Calculated properties

NiPdF6(11-20) surface in R-3, no. 148, 4.9 Å thick / r2SCAN+rVV10 / surface energy γ 0.90 J/m²
Ag2Ca3F8(100) surface in P2/m, no. 10, 13.3 Å thick / PBEsol / surface energy γ 0.32 J/m²
AgPd4Ca5(110) surface in P4/mmm, no. 123, 7.4 Å thick / HSE06 (remark: doubtful: it includes the strain energy of another functional's geometry) / surface energy γ 0.71 J/m²
Ta3In in P4/mmm, (110) surface, 9.6 Å film / PET-OMat-S (machine-learned potential) / surface energy γ 1.78 J/m²
SrPdP in I41md, (100) surface, 8.4 Å film / LDA (remark: doubtful: it includes the strain energy of another functional's geometry) / surface energy γ 1.30 J/m²
NiNbAs(001) surface in Pnma, no. 62, 10.8 Å thick / r2SCAN / surface energy γ 1.83 J/m²
In6NiRh5(001) surface in P2/m, no. 10, 6.8 Å thick / PBEsol / surface energy γ 1.25 J/m²
GaAl4N5 in I-4, (100) surface, 13.9 Å film / HSE06 / surface energy γ 4.32 J/m²
CrRh in Cmmm, (100) surface, 11.4 Å film / MACE-MPA-0 (machine-learned potential) / surface energy γ 2.46 J/m²
Ta2MoFe in Fm-3m, (110) surface, 4.4 Å film / EAM (force field) / surface energy γ 2.17 J/m²
AlGa4P3Sb2(010) surface in Cm, no. 8, 8.1 Å thick / r2SCAN+SOC (remark: doubtful: it includes the strain energy of another functional's geometry) / surface energy γ 0.68 J/m²
Sc4Ru2PdGa in R-3m, (11-20) surface, 9.1 Å film / PBEsol / surface energy γ 1.62 J/m²
SnEuF7(001) surface in P21, no. 4, 8.1 Å thick / r2SCAN / surface energy γ 0.62 J/m²
Cu4Ru2La3(010) surface in C2/m, no. 12, 6.3 Å thick / PET-MAD-S 1.6 (machine-learned potential) / surface energy γ 1.07 J/m²
Ba2Ir2BGe2 in C2/m, (010) surface, 10.7 Å film / r2SCAN+SOC (remark: doubtful: it includes the strain energy of another functional's geometry) / surface energy γ 1.13 J/m²
PdZrGe(010) surface in P21/m, no. 11, 7.9 Å thick / PET-OMAD-S (machine-learned potential) / surface energy γ 2.08 J/m²
PtTiSr2O6(100) surface in I4/m, no. 87, 5.5 Å thick / PBEsol / surface energy γ 1.18 J/m²
Pb2CdSn2S5 in R-3m, (11-20) surface, 4.1 Å film / r2SCAN+rVV10+SOC (remark: doubtful: it includes the strain energy of another functional's geometry) / surface energy γ 0.24 J/m²
half-Heusler LuPtSb in F-43m, (110) surface, 11.4 Å film / HSE06 (remark: doubtful: it includes the strain energy of another functional's geometry) / surface energy γ 1.31 J/m²
Pt8Mo(110) surface in I4/mmm, no. 139, 11.8 Å thick / PET-OMat-S (machine-learned potential) / surface energy γ 1.71 J/m²
Pd8Cr(100) surface in I4/mmm, no. 139, 8.2 Å thick / PBEsol (remark: not the ground state) / surface energy γ 2.07 J/m²
Y5RhPd4 in P4/mmm, (101) surface, 10.1 Å film / vdW-DF3-opt2 (remark: doubtful: it includes the strain energy of another functional's geometry) / surface energy γ 1.59 J/m²
NbYSi(001) surface in P4/nmm, no. 129, 15.4 Å thick / r2SCAN / surface energy γ 0.88 J/m²
Zn4AuPd3(110) surface in P4/mmm, no. 123, 6.1 Å thick / r2SCAN / surface energy γ 1.30 J/m²
Y4SnC2Bi(11-20) surface in P-6m2, no. 187, 3.6 Å thick / HSE06 (remark: doubtful: it includes the strain energy of another functional's geometry) / surface energy γ 0.91 J/m²
Zn3Mg2S5(100) surface in Imm2, no. 44, 3.9 Å thick / HSE06 / surface energy γ 0.42 J/m²
Pd2Cu2Sn in C2/m, (010) surface, 8.0 Å film / optB88-vdW (remark: doubtful: it includes the strain energy of another functional's geometry) / surface energy γ 1.21 J/m²
ZnCaPH(11-20) surface in R-3m, no. 166, 8.0 Å thick / r2SCAN / surface energy γ 0.81 J/m²
BeSr3N2O(110) surface in P4/mmm, no. 123, 13.2 Å thick / HISS (remark: doubtful: it includes the strain energy of another functional's geometry) / surface energy γ 0.60 J/m²
Na5BrI4(110) surface in I4/mmm, no. 139, 12.7 Å thick / PBEsol / surface energy γ 0.11 J/m²
Ti2C in Pnma, (100) surface, 9.9 Å film / PBEsol / surface energy γ 2.86 J/m²
Y8MgS4(101) surface in I4/m, no. 87, 3.7 Å thick / LDA (remark: doubtful: it includes the strain energy of another functional's geometry) / surface energy γ 1.43 J/m²